DFT results

hybrid DFT (HSE06) predicts that a neutral tellurium self-interstitial (Teᵢ) in ScTe (scandium monotelluride) (P4/nmm) (Sc-rich case, periodic cell with 32 atoms) (remark: doubtful: it includes the strain energy of another functional's geometry) has a formation energy E_f of 4.25 eV.
AM05 predicts that neutral aluminum on the copper site (Al(Cu)) (site 1 of 2) in CaCu₆Al₆ (C2/m) (26-atom simulation cell, with respect to the elemental phases) (remark: doubtful: it includes the strain energy of another functional's geometry) has a formation energy E_f of 0.03 eV.
PET-OMat-S (machine-learned potential) gives neutral manganese on the tellurium site (Mn(Te)) (next to 2 Mn and 1 Ti) in a sheet of Ti₂MnTe₆ (27-atom simulation cell, with respect to the elemental phases) (remark: doubtful: a label or description may not fit the structure that was computed) a formation energy E_f of 2.05 eV.
DFT (r2SCAN) predicts that a neutral missing arsenic atom (v(As)) (site 1 of 2) in In₅N₂PAs₂ (Cm) (30-atom simulation cell, with respect to the elemental phases) has a formation energy E_f of 1.16 eV.
r2SCAN+rVV10 gives neutral aluminum on the indium site (Al(In)) (10-fold site) in In₅Al (Fmmm) (In-rich case, periodic cell with 24 atoms) (remark: doubtful) a formation energy E_f of -0.15 eV.
DFT (r2SCAN) gives a neutral P interstitial in In2Al3P4Sb (Cm) (30-atom cell, from the pure elements) a formation energy E_f of 2.66 eV.
r2SCAN+rVV10 predicts that neutral oxygen at an interstitial site (Oᵢ) in SrZnSbF (P4/nmm) (32-atom simulation cell, with respect to the elemental phases) (remark: doubtful: it includes the strain energy of another functional's geometry) has a formation energy E_f of -2.18 eV.
r2SCAN+D3(BJ)-ATM gives a neutral missing gold atom (v(Au)) (next to 3 Ag and 9 Au) in Au₅Ag₂ (P-1) (Ag-rich case, periodic cell with 28 atoms) (remark: doubtful: it includes the strain energy of another functional's geometry) a formation energy E_f of 0.72 eV.